Calculated properties

r2SCAN gives an In atom (bonded to 4 O; 3.15 Å from the defect) at an O vacancy holding one H (charge -1; as H on metal; the missing O was bonded to 1 In, 1 Ga and 2 Zn; nearest metals Zn at 1.7 Å, Ga at 2.0 Å, Zn at 2.3 Å, In at 2.5 Å and Zn at 3.2 Å) in a-InGaZnO4 (low density, 4.75 g/cc) (remark: not checked against measurements; a learned potential made the glass; it may ionize in a larger cell; metals trap two of the electrons, and in HSE06 such forms are almost never as stable as charge +1; without the cell's charged background, about 0.2 eV higher per unit of positive charge; with the core hole its sign may differ) an In 1s binding energy shift without final-state effects, relative to the In average in the defect-free film of 0.23 eV and a ΔEB(In 1s, initial state) with respect to the same site in the defect-free cell of -0.25 eV.